DFT results

In₅GaAs₅Sb (#156) | PBEsol | a-axis length 4.293 Å | unit cell dimension c 21.28 Å | D_calc 5.575 g/cm^3 | nearest-neighbor distance averaged over all atoms 2.610 Å
WMo₃Te₈ (#25), -2% biaxial strain in the (010) plane | rVV10 | a-axis length 3.526 Å | b 14.39 Å | unit cell dimension c 6.109 Å | D_calc 7.991 g/cm^3 | nearest-neighbor distance averaged over all atoms 2.753 Å | distance from molybdenum to the closest atom in its first coordination shell 2.752 Å